DFT results

bare W(110), surface W atom (bonded to 10 W, and to 2 F of the adsorbate; 0.1 Å above the adsorbate-free surface's top heavy atom) beside reacted NF3 (split into N (on W) and 3 × F (on W)), coverage 0.88 per nm² by r2SCAN ΔSCF on r2SCAN+rVV10 geometries (remark: its lab check passed, but had no case like this; other products may be lower) → W 4f7/2 core-level binding energy relative to E$_F$ (calibrated against one experimental peak) 31.63 eV, W 4f7/2 relative binding energy (substrate line set to zero) 0.23 eV, initial-state component of the W 4f7/2 binding energy shift with respect to the substrate line 0.44 eV, final-state component of the W 4f7/2 CLS (referenced to the substrate line) -0.21 eV